According to HSE06//r2SCAN+rVV10, Si(111), with one H on each top Si atom, after adsorbing 5.2 HF per nm² (1.15 nm² cell) (remark: a rebuilt layer, which a real surface needn't reach; r2SCAN+rVV10 missed its lab check on level shifts) has an E_v of the slab relative to E_vac of -6.08 eV and a conduction band minimum of the slab relative to vacuum of -4.21 eV.
At the r2SCAN+rVV10 level, the etch step (*O)3Ti(OH) + HF(g) + H2O(g) → (*O)3TiF + H2O(g) + H2O(g) (HF replacing OH, with H2O as the proton's relay; Ti in place of the reacting Si atom) on α-cristobalite SiO2(101) with 4.9 single silanols per nm² (1.63 nm² cell) shows a vacuum-referenced highest occupied eigenvalue of the slab prior to the step of -8.31 eV, a lowest unoccupied level of the slab relative to the vacuum level before reaction of -3.31 eV, a slab HOMO energy vs. vacuum after reaction, with any gas-phase product removed of -8.26 eV and a vacuum-referenced energy of the slab's lowest unoccupied state after reaction and desorption of any volatile product of -3.30 eV.
According to r2SCAN+rVV10, fluorinated monoclinic HfO2(001), with 7.6 bridging F per nm², after replacing 2.8 O per nm² by 2 F each (1.05 nm² cell) (remark: a rebuilt layer, which a real surface needn't reach; the starting surface has a lower form) has an E_v of the slab relative to E_vac of -9.00 eV and a conduction band minimum of the slab relative to vacuum of -4.29 eV.
At the r2SCAN+rVV10 level, the etch step (*N)2SiF2 + HF(g) → (*N)SiF3 + *NH (HF breaking the Si-N back bond; once the site has reacted with 1 HF; the site also has a dative bond to *NH2) on β-Si3N4(0001) surface with 6.0 OH groups and 6.0 NH groups per nm² (1.50 nm² cell) (remark: one edge is a state of the slab's back; the surface is metastable, as it has a lower form) shows a vacuum-referenced highest occupied eigenvalue of the slab prior to the step of -6.40 eV and a lowest unoccupied level of the slab relative to the vacuum level before reaction of -1.77 eV.